Calculated properties

At the DFT-r2SCAN level, the (100) facet of barium gadolinium niobate double perovskite (space group I4/m, no. 87) (terminated by O over O and Ba2GdNbO2, from the bulk band edges) shows an E_vac − E_CBM of 2.47 eV.
At the r²SCAN+rVV10 level, the (010) facet of BGSe (space group Pc, no. 7) (terminated by half a layer of Se over BaGaSe, from the bulk band edges) shows an E_vac − E_CBM of 3.45 eV.
According to r²SCAN+rVV10, the (111) facet of caesium tetrachloroaurate (space group C2/c, no. 15) (terminated by Cl over Cl, Cl, Cl and Cs, from the bulk band edges) has an E_vac − E_CBM of 5.43 eV.
According to DFT-r2SCAN, the (10-1) facet of DyP5 (space group P2_1/m, no. 11) (terminated by P over DyP2, from the bulk band edges) (remark: 4f levels left out) has an E_vac − E_CBM of 4.69 eV.